Within r²SCAN on r²SCAN+rVV10 geometries, an N atom (in C4H11NSi; bonded to 2 C and Si; accepting an H bond from O) of the adsorbed product of the step O-SiH2(NEt2)* + H → O-SiH(NEt2)* + H2 (earlier: SiH2(NEt2)2 binds at O-H and loses NEt2 as HNEt2) on (101) face of alpha-cristobalite SiO2 carrying 4.9 hydroxyls per square nanometre as single silanols (adsorbed at a surface density of 0.61 × 10¹⁴ per cm²) (remark: the product may have lower forms) is found to have a ground-state partial charge on N from Bader analysis of -1.52 e, a Bader charge on N in the core-hole state, including the charge of the hole of -1.33 e and a Bader electrons gained by the adsorbate upon core-hole creation (overestimates the charge transfer) of 0.14.

gaseous SnCl2(NEtMe) (name: dichloro(ethylmethylamido)tin) was studied in ωB97X-D3(BJ), where its shortest center-to-ligand Sn-Cl distance equals 2.398 Å, its longest centre–ligand distance r_max(Sn–Cl) equals 2.408 Å, its distance between Sn and N equals 2.304 Å, its ∠Cl–Sn–Cl equals 98 deg, its smallest angle between Sn–Cl and Sn–N bonds at the same Sn atom equals 83 deg and its largest Cl–Sn–N bond angle equals 90 deg.

the HF adsorbate on Ru(0001) was studied in optB88-vdW//rev-vdW-DF2 (remark: the same calculation in rev-vdW-DF2 missed its lab check on binding energies), where its Gibbs free energy change on adsorption (harmonic) at 200 °C and 10 Pa equals 0.70 eV, its Gibbs free energy change on adsorption (harmonic) at 300 °C and 10 Pa equals 0.89 eV and its Gibbs free energy change on adsorption (harmonic) at 400 °C and 10 Pa equals 1.08 eV.

(cyclopentadienyl)trimethoxohafnium adsorbed on a full inhibitor layer of acetic acid (bound by AcOH + NH2* → C2H3O2* + NH3; 4.3 per nm²), less one molecule per cell, on amorphous Si3N4 with 4.3 NH2 and 4.3 NH per nm² (1.16 nm² cell) was studied in rev-vdW-DF2//r²SCAN+rVV10 (remark: not checked against measurements; one patch of a glass that a learned potential made; the slab has a lower form), where its molecular adsorption energy (negative if bound) equals -0.86 eV.

rutile TiO2 with 1 Ti replaced by P and 1 O by N in a supercell of 8 formula units (space group P1, fully optimized lattice, most stable atomic arrangement found) was studied in r²SCAN+rVV10 (remark: not checked against measurements), where its calculated bandgap equals 2.03 eV.

Within B2GP-PLYP-D3(BJ)//ωB97X-D3(BJ), gaseous InH2(NiPr2) (name: (diisopropylamido)dihydridoindium) (remark: not checked against measurements) is found to have a vertical ionisation energy (VIE) of 7.55 eV, an adiabatic ionization energy (AIE) of 6.98 eV, an adiabatic electron affinity (AEA) of 0.36 eV and an anion vertical detachment energy of 1.10 eV.

Within HSE06 on r²SCAN geometries, an O atom (of a hydroxyl; neighbours Zn at 2.05 Å (which has 4 O), In at 2.39 Å (4 O), In at 2.64 Å (6 O); H at 0.977 Å; 0.98 Å from the defect) at interstitial H (charge -1; as a hydroxyl; nearest metals Zn at 2.3 Å, Zn at 2.5 Å, In at 2.6 Å, In at 2.6 Å and In at 2.9 Å) in a-InGaZnO (In:Ga:Zn = 3:1:2) (remark: such values missed their lab check; a learned potential made the glass; it may ionize in a larger cell; metals trap two of the electrons, and in HSE06 such forms are almost never as stable as charge +1) is found to have a ¹⁷O quadrupolar coupling constant C_Q of -5.62 MHz and an EFG asymmetry parameter η of 0.74.

single Al atom on freestanding 1H-NbS2 monolayer with an S divacancy formed by removing the top and bottom S atoms of one column was studied in r²SCAN+rVV10 on rev-vdW-DF2 geometries (remark: not checked against measurements; noisy, as this method makes the sheet falsely magnetic), where its energy barrier for passing through the monolayer from the landing site equals 1.94 eV.

the reaction Ti(N(CH3)2)(Cp)* → Ti(Cp)* + N(CH3)2* on Al-terminated Al3Ti(110) was studied in r²SCAN+rVV10//rev-vdW-DF2 (remark: this method puts whole depositions too far uphill), where its energy change of the surface reaction, each species adsorbed on its own equals -0.24 eV.

Ru at the Σ5 (310)[001] symmetric tilt grain boundary in fcc Cu (substituting on the most compressed Cu site, one solute atom per 0.81 nm²) was studied in r²SCAN (remark: this method missed its lab check), where its segregation energy relative to a substitutional site in bulk Cu (negative = favorable segregation) equals 0.42 eV.

Within DD-r²SCAN, a S_O center in baddeleyite-type HfO2 (O site surrounded by 3 Hf atoms averaging 2.08 Å away, m_tot(q = +6) = 0 μB, m_tot(q = +5) = 1 μB, q = +6 not in its ground-state configuration) (remark: it has rearranged away from the named sites; the same atoms are lower as another defect; one charge is never the lowest (negative U); an unsure charge correction; such values missed their lab check) is found to have a reorganisation energy λ for q = +6, starting at the q = +5 equilibrium geometry of 2.30 eV and a reorganisation energy λ for q = +5, starting at the q = +6 equilibrium geometry of 2.80 eV.

The band of the Ge-H stretch of GeH bonded to three Si (one mode per cell) at the reacting site before the step Cl* + H* → HCl(g) (at two bonded surface atoms (Si-Cl and Ge-H)) on Si(110) covered with hydrogen except at the reacting site (lateral cell size 1.3 nm²) was studied in GGA-PBEsol (remark: not checked against measurements; rough, from few k-points), where its infrared band strength per cell, summed over the two in-plane axes equals 130 km/mol.

Within LDA, Y-doped wurtzite Al0.75Sc0.25N with Y on 16.7% of cation sites ((0001) film, 0% biaxial strain, one Al28Sc12Y8N48 SQS) (remark: not checked against measurements) is found to have an open-circuit longitudinal sound velocity along the c axis of 7.86 km/s.

Within rev-vdW-DF2, the bond-breaking step BH3* → BH2* + H* on fluorine-precovered iridium (111), 7.8 F nm⁻² (simulation cell of 1.03 nm² in the surface plane) (remark: not checked against measurements) is found to have an energy change of the surface reaction, each species adsorbed on its own of 0.18 eV.

Within r²SCAN+rVV10, MoCl5 adsorbed on a full inhibitor layer of C6H6 (bound by C6H6 → C6H5* + ½ H2; 2.6 per nm²), less one molecule per cell, on clean Mo(110) surface (lateral cell area: 1.54 nm²) is found to have a minimum Cl(molecule)–Mo(surface) distance of 2.45 Å, an interatomic distance of the closest molecule–surface molybdenum–molybdenum pair of 2.60 Å, a h(Mo) of the precursor above the uppermost heavy atom of the unperturbed layer of -0.2 Å and a net Bader charge of the adsorbed molecule of -1.89 e.

Within r²SCAN+rVV10, polar orthorhombic (Pca21) HfO2 with Al on 6.25% of the cation sites and compensating vacancies on 1.56% of the O sites, with the dopants filling adjacent cation planes in turn, normal to the polar phase's b axis (Hf30Al2O63 supercell, zero stress) (remark: not checked against measurements) is found to have an a-axis lattice constant of 5.232 Å, a unit-cell parameter b of 5.004 Å and a c of 5.045 Å.